Computed values

Calculations on a Ga atom (bonded to 5 O; 3.60 Å from the defect) at an O vacancy (charge 0; the missing O was bonded to 3 Ga; nearest metals Ga at 1.6 Å, Ga at 1.7 Å, Ga at 1.8 Å, Ga at 3.2 Å and Ga at 3.4 Å) in Ga2O3 in the amorphous phase with DFT-r2SCAN (remark: such values missed their lab check; a learned potential made the glass) yield a quadrupole coupling C_Q of ⁷¹Ga of -13.3 MHz and a field-gradient asymmetry η of 0.52. With DFT-PBEsol, we obtain for randomly distributed substitutional Ta on Sc sites in Al3Sc (Pm-3m, cubic) (concentration 23% on the scandium sublattice, 5.8 per 100 sites overall) a density of states at the Fermi level of 0.35 states/(eV atom). With PBEsol ΔSCF on r²SCAN+rVV10 geometries, we obtain for a C atom (in a molecule with no bond to the surface; bonded to H and 2 C; one of 5 alike) of intact adsorbed aniline on Si3N4 (amorphous, 4.3 NH2 + 4.3 NH per nm²) (surface coverage 0.86 nm⁻²) (remark: its lab check passed, but had no case like this; one small patch, and a learned potential made the glass; the surface is metastable, as it has a lower form) a core-level C 1s binding energy (from the vacuum level of the adsorbate-free surface, calibrated to one measured line) of 288.64 eV. With r²SCAN+rVV10, we obtain for the reaction Si-O + HBr → Si-Br + H-O of one molecule with one Si-O bond in amorphous Si4O5N2 (at one 1.66 Å bond picked as typical, with the attacked Si bonded to 3 O and 1 N, and the leaving O to 2 Si at an angle of 93° to the bond, at the transition state) (remark: a learned potential made the glass; the attacked bond doesn't fully break) an imaginary wavenumber with the rest of the glass held still of 824 cm-1, a distance from the attacked Si to the leaving O of 1.76 Å, a distance from the attacked Si to the molecule's Br of 2.93 Å, a distance from the molecule's Br to the transferred H of 1.80 Å and a distance from the leaving O to the transferred H of 1.22 Å. Calculations on a C atom (bonded to 4 Si at 1.83 to 1.91 Å; 2.2 Å from the defect's centre; 2.2 Å into the 4H-SiC from the interface) at interstitial H (charge -1; 3.7 Å into the 4H-SiC from the interface) in a stack of N-incorporated SiO2 on 4H-SiC(11-20) with r²SCAN ΔSCF on HSE06 geometries (remark: atoms' shifts narrowly missed their lab check; one small model of the interface) yield a core-level C 1s binding-energy shift (relative to the mean line inside the 4H-SiC without the defect) of -0.68 eV. Calculations on a short-circuited TiN(111)/Hf0.5Zr0.5O2(001)/TiN(111) capacitor with a polar Pca2_1 film and Ti-terminated electrodes (8 cation planes thick, ordered alloy, rock-salt TiN strained to fit the film, abrupt single-domain model, polarization counted from cubic fluorite, polarized from bottom to top, with one O vacancy between cation planes 2 and 3 from the bottom, on a site that is threefold in the bulk, one per 79 Å², neutral cell, planes counted from the interface that the polarization points away from) with r²SCAN+rVV10 (remark: not checked against measurements; the film became distorted at an interface) yield a mean cation Bader charge in cation plane 1 of 2.19 e, a mean cation Bader charge in cation plane 2 of 2.54 e, a mean cation Bader charge in cation plane 3 of 2.60 e, a mean cation Bader charge in cation plane 4 of 2.67 e, a mean cation Bader charge in cation plane 5 of 2.67 e and a mean cation Bader charge in cation plane 6 of 2.64 e. Calculations on Rh(EtCp)(chd) adsorbed on Rh(211) precovered with 11.2 H per nm² (1.78 nm² cell, chd: 1,3-cyclohexadiene) with r²SCAN+rVV10//rev-vdW-DF2 (remark: the same calculation in rev-vdW-DF2 missed its lab check on clean surfaces; the slab's lower magnetic state isn't used) yield an adsorption energy (negative if bound) of -3.58 eV. Calculations on NiSi2 (Fm-3m) (fluorite-type structure, in tension along [100], other stresses relaxed) with DFT-r2SCAN yield a transverse strain (along [010], at 30% tensile strain) of -7.8 %, a transverse strain (along [010], at 32.5% tensile strain) of -8.3 %, a transverse strain (along [010], at 35% tensile strain) of -8.7 % and a transverse strain (along [010], at 37.5% tensile strain) of -9.0 %. Calculations on Mg_i migration in ZrN (Fm-3m, cubic) with DFT-r2SCAN yield a Bader charge of Mg (in the lowest state) of 1.61 e, a magnetic moment of Mg (in the lowest state) of 0 μB, a relaxation volume (in the lowest state) of 17.2 Å³, a shortest Mg-N distance (in the lowest state) of 1.97 Å and a shortest Mg-Zr distance (in the lowest state) of 2.38 Å. With RPBE//rev-vdW-DF2, we obtain for Si3H8* → SiH3SiH2SiH2* + H* on Ru/Si-terminated CsCl-type RuSi(110) with 12.3 O/nm² preadsorbed (surface cell area 0.97 nm²) (remark: the surface itself rearranges; the layer rearranges into a lower form than its reference; an adsorbed state may be short-lived; it may split as it lands; the layer has a lower arrangement that the search missed; counts from the reactant's rearranged layer; the search may have missed a lower arrangement of the layer; may include a further rebuilding of the surface; the reactant is unbound in this method, so this means little) an activation barrier from the adsorbed reactant of 0.95 eV. With r²SCAN ΔSCF, we obtain for a Ga atom (with a share of the trapped electrons; neighbours O at 1.87, 1.91 and 1.98 Å; nearest metal In at 2.68 Å; 1.53 Å from the defect) at an O vacancy (charge 0; the missing O was bonded to 2 In, 1 Ga and 1 Zn; nearest metals Ga at 1.5 Å, In at 2.1 Å, In at 2.6 Å, Zn at 2.9 Å and Zn at 3.0 Å) in amorphous In-Ga-Zn oxide (In:Ga:Zn = 3:2:1) (remark: not checked against measurements; a learned potential made the glass) a core-level Ga 2p binding-energy shift (relative to its element's mean in the defect-free film) of -0.51 eV. With DFT-PBEsol, we obtain for O diffusion along the Σ5 (001) twist grain boundary in bcc W (remark: the same calculation in r2SCAN missed its lab check) a segregation energy from its most stable site in bulk W (negative if bound) of -3.10 eV. Calculations on CH2CH(CH)O* → CHCH(CH)O* + H* on Ir(100) with rev-vdW-DF2 yield a C-H distance in the transition state (breaking bond) of 1.42 Å, a magnitude of the transition state's imaginary frequency (rigid slab) of 576 cm-1, a net Bader charge on the adsorbate in the transition state of -0.65 e and a zero-point correction to the forward barrier of -0.16 eV. With one-shot HSE06 on r²SCAN+rVV10 orbitals and geometries, we obtain for a vacuum-separated HfO2 (001) slab containing 6 cation planes and constructed from the tetragonal structure (space group P42/nmc) (indices for (a, b, c) = (3.6, 3.6, 5.2) Å, 2 H2O(ads) per 25 Å² on each side) (remark: not checked against measurements; the film left that phase as it relaxed, and what it became depends on the search) an excess energy per surface area (mean of both faces, relative to the crystal and free H2O at 0 K) of -0.446 J/m² and an energy relative to the bulk monoclinic (P21/c) phase and free H2O at 0 K of 37.4 meV per cation. With DFT-PBEsol, we obtain for the band of the Hf-N stretch of N bonded to two C and Hf (mixed with the rock of CH3 bonded to N; symmetric N-C stretch of CH3 bonded to N; the higher in wavenumber of 2 such; one mode per cell) at the reacting site before the step O-Hf(C5H5)(NMe2)2* → O-HfH(C5H5)(NMe2)* + MeN=CH2 (earlier: HfCp(NMe2)3 binds at O-H and loses NMe2 as HNMe2) on low-cristobalite SiO2(101) (single-silanol coverage: 4.9 nm⁻²) (cell area 1.6 nm²) (remark: such values missed their lab check in r2SCAN+rVV10) a harmonic wavenumber of 528 cm-1. Calculations on the amorphous phase of Ru36W24N40 (melt-quench model) with LDA on PBEsol geometries (remark: a learned potential made the glass) yield a density of states at the Fermi level of 0.53 states/(eV atom).